HSE06 hybrid DFT predicts that Cs3MoF6 (Fm-3m, No. 225) has a theoretical smallest valence-to-conduction band separation at the same k-point of 3.74 eV. r2SCAN+rVV10 predicts that C16H12I2 (R-3m) has an energy spacing of the two uppermost valence bands of 0.00 eV.